Calculated properties

At the HSE06 level, the cross-layer Se_SV_S complex in suspended monolayer 2H-MoS₂ shows a stable charge state at midgap Fermi level of 0.00 e, a largest stable q (signed) of 0.00 e and a minimum stable charge state of -1 e.

According to HSE06, Mo on W's site in free-standing monolayer WS2 (2H) under 2% biaxial tension has a stable charge state at midgap Fermi level of 0.00 e and an only stable defect charge of 0.00 e.